Calculated properties

crystal, space group, case, theory, remark, result
PdCoGe2Si2, R3m, -, optB86b-vdW, -, density of states within about 0.4 eV of the Fermi level 0.290 states/eV per atom
Bi3Ce2Li6As, Cm, -, GGA-PBEsol, -, energy of formation -0.70 eV per atom
Bi2CdSr2, Cmc2_1, -, B3PW91, -, computed band gap 0.70 eV
CuGe3As4, Pmn2_1, -, r2SCAN meta-GGA, -, density of states within about 0.4 eV of the Fermi level 0.346 states/eV per atom
Y2MnNi4P3, P-4m2, "neutral N interstitial, 40-atom cell, from the pure elements", r2SCAN meta-GGA, -, defect formation energy 0.55 eV
Ga3IrCa, I4mm, "neutral Ga vacancy (8-fold site), 25-atom simulation cell", HSE12, -, density of states within about 0.4 eV of the Fermi level 0.355 states/eV per atom
Ga2AlAs2Sb, Pm, "neutral As vacancy (site 4 of 4), 24-atom cell", GGA-PBEsol, doubtful, net spin moment of the cell 0.008 μB; largest spin moment on one atom 0.000 μB
Mo3WTaS10, Cm, "2D form, 2 ML", HSE12s, -, density of states within about 0.2 eV of the Fermi level 0.195 states/eV per atom